- Mg3Au4Ga (P4/mmm, #123): optB88-vdW+SOC mean density of states in a window of roughly ±0.2 eV centred on E_F 0.286 states/eV per atom
- ScInTe3 (Cmc21): r2SCAN+D3(BJ) lattice parameter a 4.286 Å, b lattice parameter 21.84 Å, c 7.066 Å, theoretical density 5.450 g/cc, mean nearest-neighbor separation 2.806 Å
- VSSe (Cm, #8): SOGGA mean density of states in a window of roughly ±0.2 eV centred on E_F 0.559 states/eV per atom, spin polarisation near the Fermi level -29.71 %, maximum site-projected spin moment 0.721 μB
- La2Mo2C3 (C2/m, #12), +1.5% biaxial strain in the (100) plane: TM (remark: doubtful: the average over energy may be far from the value at the Fermi level itself, and can even change the other way) mean density of states in a window of roughly ±0.2 eV centred on E_F 0.407 states/eV per atom
- CsCrSO6 (P312): PBEsol net magnetic moment μ 0.11 Bohr magnetons per atom
- In5GaAlP7 (R3m, #160), -1.2% biaxial strain in the (0001) plane: r2SCAN orientationally averaged effective hole mass (harmonic average) 0.245 m0, E(ε) − E(0) 3.387 meV per atom, mean biaxial stress (tension positive) -1.904 GPa
- NbRu (P4/nmm, #129): r2SCAN elastic stiffness constant C33 317.6 GPa, elastic stiffness constant C44 71.72 GPa, Hill-averaged Poisson ratio 0.334, v_L (polycrystal) 5.761 km s⁻¹, shear sound speed (polycrystalline) 2.873 km s⁻¹, θ_D from elastic constants 380.8 K
- Ta2AlC MAX phase (P63/mmc): PET-MAD-S 1.6 (machine-learned potential) atomic volume 14.3 Å³/atom
- CuAg3Au3In3 (P3m1): PET-OMat-S (machine-learned potential) (remark: without LO-TO splitting) top zone-centre optical mode 173 1/cm
- Cd4S2SeTe (P3m1), -3% uniaxial strain along [0001]: PBEsol E(ε) − E(0) 4.431 meV per atom, longitudinal stress in uniaxial tension (+) or compression (−) -1.603 GPa
- Lu4CuIn3 (P4/mmm), +0.8% biaxial strain in the (001) plane: PET-MAD-S 1.6 (machine-learned potential) E(ε) − E(0) 0.895 meV per atom, mean biaxial stress (tension positive) 0.765 GPa
- UNi2B2C (I4/mmm, #139): BEEF-vdW mean density of states in a window of roughly ±0.4 eV centred on E_F 0.940 states/eV per atom, maximum site-projected spin moment 1.496 μB
- Na2AgPS4 (I-4, #82): PET-MAD-S 1.6 (machine-learned potential) lowest ω_opt(Γ) (< 0 if imaginary) 41.11 1/cm
- C22Br14 (C2/m): r2SCAN+rVV10 orientationally averaged effective hole mass (harmonic average) 2.145 m0
- NbW3S4Te4 (Pm, #6): PET-OMat-S (machine-learned potential) (remark: doubtful: it includes the strain energy of another functional's geometry) formation energy -0.49 eV atom⁻¹
- TiAl2 (Cmmm), +6.75% shear strain between [001] and [010]: PBEsol reflectance at 589 nm 55.96 %, real refractive index (589 nm) 3.123, extinction coefficient at 589 nm 3.372, real refractive index (193 nm) 1.192, extinction coefficient at 193 nm 3.119
- W3VS7Te (P3m1, #156), spins alternating (0001) planes: rev-vdW-DF2 lattice parameter a 3.208 Å, c 25.08 Å, theoretical density 7.090 g/cc, mean nearest-neighbor separation 2.427 Å
- TiV3In2B2 (P3m1, #156): HSE06 computed band gap 0.00 eV
- ZrNbGaC (P-6m2, #187), P-6m2 order with 33% unlike pairs: r2SCAN atomic volume 15.6 Å³/atom
- Rh5PtAl6 (Cmmm): PBEsol bulk modulus K 210 GPa
- InGa2BAs4 (R3m): PET-OMat-S (machine-learned potential) (remark: without LO-TO splitting) top zone-centre optical mode 598 1/cm
- TaSi2C3 (P3m1, #156): PET-MAD-S 1.6 (machine-learned potential) (remark: doubtful: it includes the strain energy of another functional's geometry) formation energy 0.49 eV atom⁻¹
- Mg2YbWO6 (R3, #146): PBEsol electron effective mass 1.78 m0
- DyY9FeIn3 (P6_3/mmc, #194): PBE formation energy -0.28 eV atom⁻¹
- Sr2Rh4NiP3 (P-4m2, #115): PBEsol net magnetic moment μ 0.04 Bohr magnetons per atom
- Ir3CuZn4 (Cmcm, #63): r2SCAN lattice parameter a 6.016 Å, b lattice parameter 11.86 Å, c 6.005 Å, theoretical density 13.97 g/cc, mean nearest-neighbor separation 2.578 Å
- Nb2MoRu4Ag (P4/mmm, #123): r2SCAN mean density of states in a window of roughly ±0.2 eV centred on E_F 0.751 states/eV per atom
- Cs2ScI5 (P4/mmm, #123), -0.75% uniaxial strain along [001]: PBEsol (remark: doubtful) orientationally averaged effective hole mass (harmonic average) 0.787 m0
- FeIr2Co (Pmmn), +2% biaxial strain in the (001) plane: PBEsol+DMFT maximum dynamically screened moment of a d shell in the paramagnetic state 1.525 μB, largest instantaneous d-electron local moment 2.259 μB, quasiparticle mass enhancement 1/Z 2.435
- La2ZnSi (P4/mmm): HSE06 atomic volume 25.9 Å³/atom
- TiFe3Al2 (P4/mmm, #123), -3.6% biaxial strain in the (001) plane: MS2 net magnetic moment μ 0.13 Bohr magnetons per atom
- SnSi8C (R3m, #160): optB86b-vdW mean density of states in a window of roughly ±0.2 eV centred on E_F 0.112 states/eV per atom